Calculated properties

AlAg2Y3(10-10) surface (P-3m1), 4.4 Å thick film by DFT (PBEsol) → surface energy 1.2 J/m2
Y3SbO7 (Cmcm), Sc replacing Y (ScY) (8-fold site), 1 out of 12 by HSE06 hybrid DFT → substitution energy 1.0 eV